Relaxed structures from a DFT study of these cases:
- MoO2Cl2 adsorbed on a full inhibitor layer of butanethiol (bound by BuSH → C4H9S* + ½ H2; 5.6 per nm²) on bare Cu(110)
- the reaction MoO2Cl2 → MoO2Cl* + Cl* at a full inhibitor layer of butanethiol (bound by BuSH → C4H9S* + ½ H2; 5.6 per nm²) on bare Cu(110)
- the reaction [C4H9S]* + MoO2Cl2 → Cl* + [C4H9S]MoO2Cl at a full inhibitor layer of butanethiol (bound by BuSH → C4H9S* + ½ H2; 5.6 per nm²) on bare Cu(110)
- MoO2Cl2 adsorbed on a full inhibitor layer of butanethiol (bound by BuSH → C4H9S* + ½ H2; 5.6 per nm²), less one molecule per cell, on bare Cu(110)
- the reaction [C4H9S]* + MoO2Cl2 → Cl* + [C4H9S]MoO2Cl at a full inhibitor layer of butanethiol (bound by BuSH → C4H9S* + ½ H2; 5.6 per nm²), less one molecule per cell, on bare Cu(110)
- the reaction MoO2Cl2 → MoO2Cl2* (between the inhibitors) at a full inhibitor layer of butanethiol (bound by BuSH → C4H9S* + ½ H2; 5.6 per nm²), less one molecule per cell, on bare Cu(110)

They can include metastable forms and reference structures, such as a clean host or a free molecule. Learned potentials proposed many of the starting structures, and made any amorphous part.

A slab (C20Cl2Cu72H45MoO2S5), relaxed in r2SCAN+rVV10 with the first 24 atoms held:
147
Lattice="10.07 0 0 0 10.6809 0 0 0 27.5" pbc="T T F"
Cu 1.259 1.78 6
Cu 3.776 1.78 6
Cu 6.294 1.78 6
Cu 8.811 1.78 6
Cu 1.259 5.34 6
Cu 3.776 5.34 6
Cu 6.294 5.34 6
Cu 8.811 5.34 6
Cu 1.259 8.901 6
Cu 3.776 8.901 6
Cu 6.294 8.901 6
Cu 8.811 8.901 6
Cu 0 0 7.259
Cu 2.518 0 7.259
Cu 5.035 0 7.259
Cu 7.552 0 7.259
Cu 0 3.56 7.259
Cu 2.518 3.56 7.259
Cu 5.035 3.56 7.259
Cu 7.552 3.56 7.259
Cu 0 7.121 7.259
Cu 2.518 7.121 7.259
Cu 5.035 7.121 7.259
Cu 7.552 7.121 7.259
Cu 1.259 1.772 8.505
Cu 3.777 1.768 8.504
Cu 6.298 1.771 8.499
Cu 8.812 1.767 8.489
Cu 1.259 5.34 8.485
Cu 3.774 5.348 8.456
Cu 6.299 5.339 8.483
Cu 8.804 5.344 8.504
Cu 1.25 8.906 8.521
Cu 3.78 8.904 8.498
Cu 6.294 8.914 8.525
Cu 8.815 8.911 8.499
Cu 5.038 0 9.807
Cu 0.005 3.544 9.75
Cu 5.041 3.538 9.752
Cu 2.522 3.553 9.762
Cu 7.559 3.553 9.794
Cu 2.491 7.13 9.767
Cu 7.559 7.134 9.785
Cu 10.064 7.131 9.785
Cu 5.059 7.156 9.776
Cu 0.007 10.675 9.807
Cu 2.521 10.677 9.766
Cu 7.53 10.676 9.792
Cu 3.815 5.369 10.844
Cu 6.297 5.338 10.934
Cu 1.308 1.791 11.044
Cu 8.79 1.782 10.955
Cu 1.212 5.305 11.003
Cu 8.862 5.32 11.021
Cu 3.751 8.861 11.009
Cu 8.771 8.895 11.024
Cu 3.805 1.807 11.09
Cu 6.269 1.847 11.097
Cu 1.275 8.909 11.097
Cu 6.309 8.852 11.138
Cu 2.562 0.029 12.17
Cu 7.56 0.072 12.221
Cu 0.006 3.472 12.243
Cu 2.517 3.644 12.241
Cu 2.53 6.977 12.225
Cu 5.009 3.666 12.261
Cu 7.596 6.987 12.263
Cu 0.039 7.126 12.263
Cu 5.055 10.676 12.27
Cu 0.008 0.032 12.351
Cu 7.548 3.636 12.357
Cu 5.038 7.061 12.377
S 3.69 5.293 13.45
S 9.17 1.846 13.6
S 0.13 8.836 13.71
S 5.202 8.949 13.697
S 7.296 5.376 13.807
H 2.489 8.581 14.273
H 5.034 2.87 14.417
H 7.483 8.478 14.382
H 9.559 4.941 14.563
H 3.524 0.968 14.777
H 1.171 1.517 14.775
C 1.596 8.883 14.828
C 6.649 9.014 14.844
H 6.941 10.066 14.937
C 8.675 5.392 15.029
C 0.18 1.828 15.116
H 2.573 3.292 15.086
H 1.731 9.929 15.118
H 8.903 6.444 15.222
C 3.71 5.087 15.293
C 4.62 2.711 15.429
H 0.249 2.867 15.447
H 5.091 0.594 15.496
C 4.227 1.254 15.569
H 4.696 5.426 15.624
C 3.44 3.643 15.66
H 2.946 5.762 15.674
H 1.22 6.974 15.73
H 9.593 10.598 15.844
H 5.431 2.967 16.118
H 8.064 3.615 16.073
H 5.95 7.391 16.055
C 1.383 8.012 16.051
C 9.726 0.938 16.222
C 6.292 8.424 16.195
C 8.264 4.67 16.299
H 3.74 1.06 16.53
H 8.737 1.28 16.542
H 3.48 7.824 16.472
H 0.464 8.318 16.563
H 5.455 8.982 16.63
H 3.151 3.599 16.718
H 7.316 5.089 16.658
H 8.315 7.907 16.717
H 0.204 4.406 17.043
C 2.566 8.093 17.01
H 1.599 0.571 17.082
C 7.473 8.451 17.16
H 2.705 9.131 17.331
H 7.805 9.486 17.282
C 0.62 0.937 17.41
C 9.309 4.783 17.406
H 9.47 5.841 17.643
O 6.653 1.051 17.664
H 0.782 1.969 17.744
H 2.294 6.149 17.95
C 2.397 7.202 18.233
H 10.068 9.731 18.283
H 8.724 2.969 18.44
H 6.821 6.809 18.421
C 7.125 7.855 18.517
C 0.126 0.095 18.578
C 8.894 4.026 18.661
H 1.503 7.478 18.798
H 9.23 0.453 18.942
H 3.253 7.288 18.903
O 4.43 10.562 18.859
Mo 5.616 1.079 19.005
H 6.294 8.394 18.98
H 7.964 4.43 19.068
Cl 4.654 3.138 19.184
H 7.973 7.895 19.203
H 0.833 0.121 19.409
H 9.656 4.089 19.439
Cl 6.832 0.748 20.888

A slab (C20Cl2Cu72H45MoO2S5), relaxed in r2SCAN+rVV10 with the first 24 atoms held:
147
Lattice="10.07 0 0 0 10.6809 0 0 0 27.5" pbc="T T F"
Cu 1.259 1.78 6
Cu 3.776 1.78 6
Cu 6.294 1.78 6
Cu 8.811 1.78 6
Cu 1.259 5.34 6
Cu 3.776 5.34 6
Cu 6.294 5.34 6
Cu 8.811 5.34 6
Cu 1.259 8.901 6
Cu 3.776 8.901 6
Cu 6.294 8.901 6
Cu 8.811 8.901 6
Cu 0 0 7.259
Cu 2.518 0 7.259
Cu 5.035 0 7.259
Cu 7.552 0 7.259
Cu 0 3.56 7.259
Cu 2.518 3.56 7.259
Cu 5.035 3.56 7.259
Cu 7.552 3.56 7.259
Cu 0 7.121 7.259
Cu 2.518 7.121 7.259
Cu 5.035 7.121 7.259
Cu 7.552 7.121 7.259
Cu 1.26 1.781 8.512
Cu 3.78 1.771 8.503
Cu 6.291 1.779 8.502
Cu 8.813 1.774 8.482
Cu 1.26 5.328 8.492
Cu 3.774 5.342 8.466
Cu 6.295 5.337 8.479
Cu 8.808 5.34 8.506
Cu 1.258 8.907 8.47
Cu 3.776 8.905 8.493
Cu 6.294 8.909 8.536
Cu 8.813 8.91 8.493
Cu 2.533 0.014 9.778
Cu 5.04 0.002 9.806
Cu 10.067 0.017 9.788
Cu 0.011 3.542 9.776
Cu 2.525 3.549 9.787
Cu 5.017 3.543 9.769
Cu 7.557 3.562 9.772
Cu 2.496 7.12 9.766
Cu 5.057 7.146 9.773
Cu 7.561 7.129 9.778
Cu 10.061 7.111 9.763
Cu 7.526 10.67 9.777
Cu 8.76 1.792 10.947
Cu 6.291 5.336 10.918
Cu 3.771 5.409 10.887
Cu 1.233 8.914 10.911
Cu 1.232 5.326 11.037
Cu 8.877 5.306 11.034
Cu 3.785 8.86 10.966
Cu 8.798 8.9 11.04
Cu 1.324 1.765 11.064
Cu 3.77 1.756 11.138
Cu 6.259 1.856 11.085
Cu 6.325 8.825 11.164
Cu 7.556 0.063 12.194
Cu 4.995 3.671 12.249
Cu 0.028 7.181 12.221
Cu 5.054 0.017 12.263
Cu 10.056 0.02 12.308
Cu 0.018 3.429 12.268
Cu 2.519 3.65 12.263
Cu 7.542 3.628 12.297
Cu 7.63 6.976 12.266
Cu 2.494 7.134 12.331
Cu 2.515 10.54 12.261
Cu 5.046 6.998 12.375
S 3.728 5.327 13.472
S 1.531 8.859 13.595
S 5.548 8.922 13.554
S 9.419 1.729 13.68
S 7.408 5.324 13.789
H 5.195 2.912 14.323
H 7.773 8.43 14.384
H 9.678 4.844 14.508
H 3.717 0.993 14.638
H 1.458 1.387 14.804
C 6.917 8.972 14.802
H 7.206 10.023 14.914
C 8.803 5.292 14.994
H 2.756 3.31 15.136
H 3.385 8.578 15.082
C 0.468 1.687 15.155
H 9.046 6.334 15.22
H 5.297 0.596 15.317
C 4.819 2.709 15.343
C 3.932 5.088 15.303
C 2.343 8.854 15.262
C 4.431 1.247 15.432
H 0.531 2.719 15.51
H 4.958 5.385 15.535
H 2.327 9.89 15.605
C 3.66 3.641 15.663
H 3.234 5.776 15.777
H 1.568 6.931 15.84
H 9.96 10.427 15.867
H 5.662 2.932 16.006
H 8.222 3.482 15.997
H 6.103 7.359 15.952
C 6.462 8.382 16.122
C 10.018 0.775 16.247
C 8.397 4.536 16.246
C 1.687 7.934 16.27
H 3.961 1.009 16.391
H 8.996 1.063 16.512
H 0.676 8.285 16.503
H 5.614 8.961 16.508
H 7.438 4.928 16.609
H 3.433 3.579 16.735
H 8.427 7.788 16.775
H 0.334 4.29 16.999
H 1.849 0.5 17.246
C 7.582 8.373 17.159
H 3.548 7.557 17.282
H 7.948 9.395 17.294
C 9.434 4.658 17.357
C 0.833 0.83 17.492
O 6.829 0.984 17.541
C 2.532 7.876 17.544
H 9.583 5.717 17.59
H 0.93 1.874 17.814
H 2.638 8.886 17.952
H 1.918 5.913 18.243
H 0.178 9.626 18.347
H 8.84 2.851 18.4
H 6.775 6.773 18.386
C 7.126 7.803 18.495
C 9.024 3.907 18.617
C 1.965 6.943 18.605
C 0.284 10.674 18.639
O 4.486 0.087 18.76
H 9.368 0.349 18.947
Mo 5.808 1.137 18.888
H 0.953 7.24 18.893
H 6.3 8.389 18.907
H 8.103 4.323 19.033
Cl 5.095 3.297 19.077
H 7.934 7.807 19.229
H 9.795 3.963 19.388
H 0.944 0.031 19.508
H 2.582 6.953 19.505
Cl 6.987 0.692 20.773

A slab (C20Cu72H45S5), relaxed in r2SCAN+rVV10 with the first 24 atoms held:
142
Lattice="10.07 0 0 0 10.6809 0 0 0 27.5" pbc="T T F"
Cu 1.259 1.78 6
Cu 3.776 1.78 6
Cu 6.294 1.78 6
Cu 8.811 1.78 6
Cu 1.259 5.34 6
Cu 3.776 5.34 6
Cu 6.294 5.34 6
Cu 8.811 5.34 6
Cu 1.259 8.901 6
Cu 3.776 8.901 6
Cu 6.294 8.901 6
Cu 8.811 8.901 6
Cu 0 0 7.259
Cu 2.518 0 7.259
Cu 5.035 0 7.259
Cu 7.552 0 7.259
Cu 0 3.56 7.259
Cu 2.518 3.56 7.259
Cu 5.035 3.56 7.259
Cu 7.552 3.56 7.259
Cu 0 7.121 7.259
Cu 2.518 7.121 7.259
Cu 5.035 7.121 7.259
Cu 7.552 7.121 7.259
Cu 1.262 1.78 8.512
Cu 3.78 1.77 8.508
Cu 6.288 1.78 8.505
Cu 8.811 1.776 8.483
Cu 1.261 5.325 8.492
Cu 3.773 5.34 8.469
Cu 6.292 5.337 8.477
Cu 8.808 5.338 8.497
Cu 1.259 8.911 8.473
Cu 3.776 8.907 8.497
Cu 6.293 8.907 8.536
Cu 8.813 8.911 8.493
Cu 2.534 0.011 9.783
Cu 5.042 0 9.812
Cu 10.063 0.025 9.789
Cu 0.013 3.536 9.773
Cu 2.529 3.545 9.797
Cu 5.012 3.544 9.774
Cu 7.551 3.564 9.769
Cu 2.491 7.125 9.766
Cu 5.049 7.141 9.771
Cu 7.562 7.125 9.772
Cu 10.063 7.112 9.75
Cu 7.528 10.673 9.763
Cu 6.28 5.338 10.916
Cu 3.761 5.415 10.903
Cu 1.216 8.925 10.921
Cu 8.748 1.803 10.96
Cu 1.247 5.319 11.037
Cu 8.885 5.297 11.009
Cu 3.781 8.855 10.973
Cu 8.799 8.902 11.045
Cu 1.329 1.764 11.062
Cu 6.26 1.865 11.098
Cu 6.317 8.807 11.148
Cu 3.775 1.75 11.153
Cu 7.533 0.052 12.151
Cu 7.632 6.956 12.245
Cu 0.032 7.157 12.183
Cu 5.049 0.007 12.272
Cu 10.031 0.059 12.3
Cu 0.034 3.435 12.263
Cu 2.535 3.643 12.283
Cu 5.008 3.665 12.257
Cu 7.555 3.659 12.29
Cu 2.497 7.144 12.322
Cu 2.509 10.534 12.27
Cu 5.036 6.975 12.386
S 5.631 8.917 13.544
S 3.797 5.203 13.567
S 1.646 8.854 13.651
S 9.606 1.771 13.752
S 7.522 5.347 13.821
H 7.904 8.415 14.226
H 9.868 4.96 14.336
H 5.492 2.781 14.394
H 1.737 1.366 14.673
C 7.086 8.985 14.683
H 7.406 10.032 14.726
C 9.027 5.402 14.883
H 9.262 6.459 15.047
H 3.585 8.546 15.027
C 0.8 1.745 15.093
C 2.566 8.863 15.255
H 0.958 2.785 15.389
H 3.22 3.028 15.414
C 4.066 5.001 15.396
H 4.602 0.769 15.537
C 5.363 2.8 15.488
H 5.015 5.5 15.61
H 2.606 9.906 15.576
H 6.343 0.9 15.793
C 4.086 3.547 15.839
H 6.223 3.358 15.871
H 3.255 5.551 15.874
H 1.784 6.979 15.918
H 0.197 10.555 15.947
C 5.383 1.373 16.01
H 8.636 3.62 16.011
H 6.44 7.393 15.953
C 6.732 8.446 16.054
C 8.779 4.691 16.201
C 0.327 0.914 16.27
C 1.945 7.985 16.321
H 5.862 8.983 16.448
H 9.404 1.264 16.581
H 7.84 5.057 16.633
H 8.784 8.094 16.591
H 0.953 8.364 16.596
H 0.783 4.557 16.776
H 3.95 3.53 16.93
C 7.898 8.568 17.031
H 5.231 1.339 17.094
H 2.267 0.603 17.166
C 9.905 4.91 17.202
H 8.151 9.627 17.157
H 3.836 7.575 17.253
H 10.031 5.986 17.362
C 1.281 0.98 17.461
C 2.844 7.928 17.555
H 1.434 2.029 17.74
H 2.988 8.947 17.935
H 2.223 6.001 18.331
H 7.379 6.874 18.278
H 9.509 3.147 18.402
C 7.599 7.94 18.384
H 0.599 9.829 18.402
C 9.645 4.223 18.535
C 0.76 0.198 18.659
C 2.302 7.038 18.665
H 6.73 8.413 18.85
H 9.871 0.599 18.999
H 8.736 4.613 19
H 1.305 7.358 18.98
H 8.442 8.04 19.071
H 0.4 4.373 19.234
H 1.455 0.233 19.5
H 2.951 7.058 19.542

A slab (C20Cl2Cu72H45MoO2S5, net moment 0.5 μB), relaxed in r2SCAN+rVV10 with the first 24 atoms held:
147
Lattice="10.07 0 0 0 10.6809 0 0 0 27.5" pbc="T T F"
Cu 1.259 1.78 6
Cu 3.776 1.78 6
Cu 6.294 1.78 6
Cu 8.811 1.78 6
Cu 1.259 5.34 6
Cu 3.776 5.34 6
Cu 6.294 5.34 6
Cu 8.811 5.34 6
Cu 1.259 8.901 6
Cu 3.776 8.901 6
Cu 6.294 8.901 6
Cu 8.811 8.901 6
Cu 0 0 7.259
Cu 2.518 0 7.259
Cu 5.035 0 7.259
Cu 7.552 0 7.259
Cu 0 3.56 7.259
Cu 2.518 3.56 7.259
Cu 5.035 3.56 7.259
Cu 7.552 3.56 7.259
Cu 0 7.121 7.259
Cu 2.518 7.121 7.259
Cu 5.035 7.121 7.259
Cu 7.552 7.121 7.259
Cu 1.26 1.782 8.512
Cu 3.78 1.772 8.504
Cu 6.291 1.779 8.504
Cu 8.812 1.773 8.484
Cu 1.259 5.327 8.494
Cu 3.774 5.342 8.466
Cu 6.295 5.337 8.479
Cu 8.808 5.34 8.507
Cu 1.257 8.908 8.471
Cu 3.776 8.906 8.494
Cu 6.294 8.91 8.537
Cu 8.813 8.91 8.495
Cu 2.533 0.015 9.779
Cu 5.039 0.003 9.807
Cu 10.067 0.018 9.788
Cu 0.011 3.541 9.778
Cu 2.525 3.549 9.789
Cu 5.017 3.543 9.77
Cu 7.558 3.561 9.774
Cu 2.495 7.12 9.765
Cu 5.058 7.147 9.772
Cu 7.562 7.128 9.779
Cu 10.062 7.11 9.766
Cu 7.526 10.67 9.781
Cu 6.293 5.337 10.917
Cu 3.772 5.411 10.886
Cu 1.234 8.915 10.911
Cu 8.76 1.79 10.95
Cu 1.232 5.325 11.04
Cu 8.879 5.307 11.037
Cu 3.785 8.858 10.967
Cu 8.798 8.899 11.042
Cu 1.326 1.765 11.065
Cu 3.772 1.756 11.141
Cu 6.258 1.856 11.088
Cu 6.327 8.823 11.164
Cu 7.557 0.06 12.2
Cu 4.995 3.681 12.249
Cu 0.029 7.181 12.228
Cu 5.054 0.013 12.262
Cu 10.058 0.021 12.309
Cu 0.013 3.424 12.271
Cu 2.517 3.646 12.265
Cu 7.541 3.631 12.298
Cu 7.63 6.975 12.27
Cu 2.496 7.137 12.332
Cu 2.516 10.54 12.262
Cu 5.047 6.995 12.378
S 3.716 5.33 13.469
S 1.52 8.858 13.589
S 5.555 8.923 13.552
S 9.391 1.724 13.678
S 7.393 5.324 13.791
H 5.167 2.906 14.303
H 7.777 8.446 14.402
H 9.656 4.836 14.523
H 3.686 0.991 14.606
H 1.435 1.391 14.792
C 6.912 8.979 14.815
H 7.188 10.032 14.937
C 8.78 5.285 15.004
H 2.731 3.314 15.127
H 3.372 8.58 15.079
C 0.445 1.684 15.15
H 9.024 6.326 15.234
H 5.258 0.585 15.301
C 4.791 2.701 15.323
C 3.918 5.085 15.299
C 2.329 8.852 15.259
C 4.394 1.242 15.406
H 0.503 2.715 15.506
H 4.944 5.377 15.532
H 2.308 9.887 15.604
C 3.639 3.637 15.652
H 3.222 5.774 15.775
H 1.558 6.925 15.831
H 6.083 7.357 15.941
H 9.955 10.419 15.861
H 5.636 2.915 15.986
H 8.184 3.476 16.003
C 6.447 8.375 16.125
C 10.005 0.766 16.242
C 8.365 4.529 16.254
C 1.673 7.928 16.263
H 3.915 1.007 16.362
H 8.981 1.045 16.51
H 0.66 8.276 16.494
H 5.601 8.955 16.514
H 7.408 4.926 16.615
H 3.419 3.571 16.724
H 8.404 7.761 16.782
H 0.302 4.284 17.005
H 1.839 0.502 17.241
C 7.56 8.345 17.169
H 3.532 7.558 17.282
H 7.93 9.363 17.322
C 9.4 4.643 17.367
C 0.822 0.828 17.486
O 6.829 0.951 17.48
C 2.513 7.871 17.54
H 9.545 5.701 17.61
H 0.915 1.872 17.806
H 2.614 8.88 17.95
H 1.902 5.904 18.233
H 0.181 9.622 18.344
H 8.828 2.82 18.394
H 6.748 6.726 18.368
C 7.091 7.758 18.493
C 8.993 3.877 18.619
C 1.946 6.934 18.597
C 0.277 10.671 18.634
O 4.473 0.007 18.69
Mo 5.787 1.073 18.819
H 9.357 0.339 18.938
H 0.933 7.228 18.884
H 6.256 8.334 18.901
Cl 5.053 3.231 19.039
H 8.063 4.273 19.032
H 7.889 7.758 19.237
H 9.759 3.941 19.395
H 0.935 0.036 19.504
H 2.562 6.944 19.497
Cl 6.959 0.658 20.724

A slab (C20Cl2Cu72H45MoO2S5), relaxed in r2SCAN+rVV10 with the first 24 atoms held:
147
Lattice="10.07 0 0 0 10.6809 0 0 0 27.5" pbc="T T F"
Cu 1.259 1.78 6
Cu 3.776 1.78 6
Cu 6.294 1.78 6
Cu 8.811 1.78 6
Cu 1.259 5.34 6
Cu 3.776 5.34 6
Cu 6.294 5.34 6
Cu 8.811 5.34 6
Cu 1.259 8.901 6
Cu 3.776 8.901 6
Cu 6.294 8.901 6
Cu 8.811 8.901 6
Cu 0 0 7.259
Cu 2.518 0 7.259
Cu 5.035 0 7.259
Cu 7.552 0 7.259
Cu 0 3.56 7.259
Cu 2.518 3.56 7.259
Cu 5.035 3.56 7.259
Cu 7.552 3.56 7.259
Cu 0 7.121 7.259
Cu 2.518 7.121 7.259
Cu 5.035 7.121 7.259
Cu 7.552 7.121 7.259
Cu 1.254 1.784 8.483
Cu 3.778 1.783 8.493
Cu 6.294 1.799 8.497
Cu 8.809 1.794 8.474
Cu 1.255 5.327 8.498
Cu 3.779 5.34 8.5
Cu 6.297 5.338 8.506
Cu 8.81 5.336 8.529
Cu 1.253 8.893 8.473
Cu 3.779 8.894 8.477
Cu 6.302 8.891 8.468
Cu 8.809 8.901 8.494
Cu 2.514 10.665 9.738
Cu 0.003 0.013 9.781
Cu 5.035 0.003 9.755
Cu 7.537 0.027 9.768
Cu 0.013 3.548 9.809
Cu 2.53 3.555 9.759
Cu 5.025 3.568 9.788
Cu 7.545 3.582 9.814
Cu 2.506 7.096 9.76
Cu 5.043 7.1 9.77
Cu 10.052 7.101 9.787
Cu 7.578 7.102 9.85
Cu 8.802 1.784 10.926
Cu 1.199 8.868 10.928
Cu 6.285 8.897 10.903
Cu 3.774 1.698 11.046
Cu 1.309 1.762 10.982
Cu 6.273 1.802 11.017
Cu 1.236 5.319 11.008
Cu 3.767 5.357 11.05
Cu 6.331 5.362 11.036
Cu 3.756 8.859 10.951
Cu 8.788 8.966 10.986
Cu 8.862 5.286 11.076
Cu 2.57 3.57 12.198
Cu 5.041 3.573 12.207
Cu 4.986 7.13 12.241
Cu 2.415 7.152 12.23
Cu 2.451 10.561 12.2
Cu 4.972 10.607 12.241
Cu 7.498 0.047 12.332
Cu 9.975 7.198 12.314
Cu 10 0.172 12.37
Cu 0.102 3.317 12.45
Cu 7.596 3.587 12.385
Cu 7.419 7.482 12.528
S 8.613 1.77 13.514
S 8.549 5.771 13.466
S 1.023 9.183 13.505
S 6.297 9.289 13.606
O 2.215 6.364 14.001
O 5.087 6.367 14.034
S 1.711 3.492 14.231
Mo 3.653 5.363 14.156
Cl 5.305 3.332 14.387
H 1.577 1.135 14.507
H 3.248 1.698 14.609
C 2.23 1.889 14.954
C 9.16 5.592 15.205
H 2.305 8.184 15.237
C 1.692 9.086 15.231
C 8.895 1.635 15.338
H 9.412 4.535 15.302
H 0.025 6.151 15.274
C 6.567 9.596 15.403
H 2.341 9.953 15.366
H 9.037 0.566 15.495
H 9.84 2.143 15.524
H 6.456 10.673 15.531
H 7.608 9.327 15.608
H 6.833 1.804 15.967
H 7.18 5.516 16.048
H 4.578 9.094 16.036
H 9.985 8.217 16.078
H 7.751 3.264 16.166
C 8.14 6.009 16.242
H 7.948 7.086 16.169
H 5.71 7.765 16.162
C 7.818 2.177 16.252
C 5.611 8.845 16.306
C 0.623 9.023 16.301
H 0.047 9.953 16.308
C 2.156 1.901 16.489
Cl 3.639 5.23 16.529
H 3.685 0.414 16.814
H 1.323 1.272 16.825
H 1.94 2.915 16.841
H 4.26 2.074 16.858
C 3.436 1.422 17.166
C 8.642 5.658 17.642
H 8.165 0.671 17.739
C 8.123 1.766 17.692
H 8.853 4.583 17.681
H 1.711 7.824 17.718
C 1.243 8.813 17.679
H 9.603 6.153 17.82
C 5.879 9.22 17.761
H 2.052 9.54 17.81
H 5.783 10.306 17.877
H 9.121 2.123 17.975
H 6.926 8.989 17.996
H 6.084 1.945 18.394
H 6.669 5.579 18.534
H 4.965 7.434 18.582
H 3.925 8.85 18.611
C 3.293 1.428 18.682
C 7.083 2.281 18.676
H 7.063 3.371 18.695
C 7.646 6.026 18.732
H 9.46 8.295 18.683
C 4.954 8.514 18.741
H 7.499 7.106 18.784
C 0.233 8.979 18.805
H 9.904 9.996 18.823
H 2.424 0.843 18.997
H 3.156 2.448 19.049
H 4.169 1.006 19.179
H 7.283 1.929 19.69
H 7.983 5.689 19.714
H 5.243 8.712 19.775
H 0.683 8.779 19.779

A slab (C20Cu72H45S5), relaxed in r2SCAN+rVV10 with the first 24 atoms held:
142
Lattice="10.07 0 0 0 10.6809 0 0 0 27.5" pbc="T T F"
Cu 1.259 1.78 6
Cu 3.776 1.78 6
Cu 6.294 1.78 6
Cu 8.811 1.78 6
Cu 1.259 5.34 6
Cu 3.776 5.34 6
Cu 6.294 5.34 6
Cu 8.811 5.34 6
Cu 1.259 8.901 6
Cu 3.776 8.901 6
Cu 6.294 8.901 6
Cu 8.811 8.901 6
Cu 0 0 7.259
Cu 2.518 0 7.259
Cu 5.035 0 7.259
Cu 7.552 0 7.259
Cu 0 3.56 7.259
Cu 2.518 3.56 7.259
Cu 5.035 3.56 7.259
Cu 7.552 3.56 7.259
Cu 0 7.121 7.259
Cu 2.518 7.121 7.259
Cu 5.035 7.121 7.259
Cu 7.552 7.121 7.259
Cu 1.254 1.796 8.506
Cu 3.779 1.786 8.502
Cu 6.29 1.805 8.505
Cu 8.814 1.8 8.476
Cu 1.258 5.324 8.505
Cu 3.77 5.337 8.505
Cu 6.296 5.324 8.507
Cu 8.813 5.326 8.5
Cu 1.263 8.9 8.46
Cu 3.771 8.899 8.49
Cu 6.301 8.894 8.464
Cu 8.809 8.896 8.483
Cu 7.553 0.02 9.743
Cu 5.035 7.094 9.742
Cu 2.512 0.015 9.753
Cu 5.04 0.014 9.766
Cu 10.068 0.029 9.76
Cu 0.001 3.559 9.806
Cu 2.528 3.56 9.773
Cu 5.013 3.575 9.805
Cu 7.537 3.569 9.826
Cu 0.003 7.086 9.751
Cu 2.497 7.109 9.78
Cu 7.58 7.082 9.805
Cu 1.204 8.912 10.911
Cu 3.799 8.901 10.938
Cu 6.319 8.866 10.886
Cu 1.292 1.767 11.034
Cu 6.272 1.771 11.046
Cu 8.756 1.775 10.967
Cu 8.794 5.288 11.038
Cu 8.836 8.909 10.965
Cu 3.783 1.723 11.098
Cu 1.262 5.33 11.075
Cu 3.747 5.4 11.09
Cu 6.299 5.378 11.062
Cu 2.513 3.552 12.18
Cu 4.972 3.604 12.248
Cu 0.011 7.15 12.197
Cu 5.025 7.173 12.179
Cu 2.551 10.572 12.229
Cu 5.08 10.595 12.246
Cu 7.57 10.617 12.216
Cu 0.028 0.012 12.261
Cu 10.058 3.471 12.325
Cu 2.515 7.264 12.28
Cu 7.491 3.501 12.383
Cu 7.502 7.313 12.444
S 8.904 5.898 13.604
S 6.519 9.136 13.639
S 9.462 1.663 13.656
S 1.877 8.979 13.703
H 5.122 1.429 14.199
S 6.058 3.66 14.168
C 5.729 2.007 14.905
H 6.69 1.495 15.012
H 1.383 1.75 15.031
H 3.896 8.791 15.024
H 7.964 10.393 15.104
C 0.34 1.498 15.235
H 8.309 8.661 15.164
C 2.909 9.213 15.224
C 7.509 9.404 15.19
H 0.435 5.568 15.34
C 9.621 6.209 15.281
H 9.966 7.245 15.311
H 3.023 10.294 15.347
H 0.288 0.439 15.508
H 4.16 2.816 16.121
H 9.987 3.429 16.057
C 5.019 2.147 16.243
H 8.204 4.903 16.224
H 8.694 2.267 16.252
C 9.781 2.381 16.301
H 7.787 6.595 16.327
H 2.161 7.513 16.302
C 8.631 5.898 16.384
C 2.261 8.594 16.448
C 6.665 9.292 16.441
H 5.846 10.017 16.389
H 4.613 1.167 16.529
H 6.198 8.301 16.484
H 1.241 8.988 16.558
H 6.386 3.596 17.037
H 2.277 1.627 17.316
C 5.92 2.659 17.36
H 6.738 1.942 17.51
H 1.955 3.327 17.641
H 4.06 8.458 17.616
H 8.006 10.503 17.6
C 0.188 2.075 17.72
C 3.053 8.872 17.722
C 7.489 9.541 17.7
H 0.032 5.249 17.811
C 9.281 5.974 17.762
H 8.273 8.779 17.776
H 3.179 9.955 17.839
C 1.677 2.307 17.925
H 9.742 6.959 17.896
H 10.013 1.034 17.964
H 9.686 2.695 18.418
H 4.407 3.641 18.561
C 5.177 2.874 18.671
H 7.851 4.709 18.784
C 8.288 5.706 18.884
H 7.467 6.427 18.858
H 2.275 7.211 18.879
H 5.875 10.328 18.911
H 4.68 1.956 18.997
H 1.968 2.159 18.966
C 2.386 8.295 18.963
C 6.639 9.547 18.963
H 6.123 8.592 19.096
H 1.388 8.719 19.105
H 5.852 3.189 19.468
H 8.759 5.77 19.867
H 2.968 8.503 19.863
H 7.243 9.727 19.854
